Simulation summary

[HSE06 ΔSCF] SiO2/GaN (polar faces), N atom (bonded to 4 Ga at 1.93 to 1.95 Å; 3.1 Å from the defect's centre; 1.4 Å into the GaN from the interface at the Ga face (0001) of GaN) at an N vacancy (charge +1; 3.9 Å into the GaN from the interface at the Ga face (0001) of GaN) in a stack (remark: atoms' shifts narrowly missed their lab check; one small model of the interface): N 1s binding energy shift referenced to the average in the interior of defect-free GaN = 0.29 eV
[HSE06 hybrid DFT] cassiterite (tin dioxide), substitutional vanadium on the Sn site, charge 0, spin 1/2, about D2h symmetry, nucleus: V with 6 O at 1.95 to 1.97 Å, part of the defect and with the most spin (remark: transition-metal guests' couplings missed their lab check; the orbital term is left out, and may be large): A(⁵¹V) principal value (smallest in magnitude) = 26.9 MHz, intermediate-magnitude principal value of the ⁵¹V hyperfine tensor = -30.9 MHz, largest-magnitude principal value of the ⁵¹V hyperfine tensor = -330 MHz, core spin-polarization contribution to A_iso(⁵¹V) = -262 MHz